A sheet of GeSSe was studied in r2SCAN, where its EA equals 5.80 eV.